Computed values

| compound | space group | case | theory | remark | overall reaction energy, normalized per atom removed [eV] |
|---|---|---|---|---|---|
| GaF3 in its bulk form | R-3c | etch reaction GaF3(s) + 3 HCl(g) → GaCl3(g) + 3 HF(g) | RPBE//r2SCAN+rVV10 | only r2SCAN+rVV10 has a lab check's verdict | 0.06 |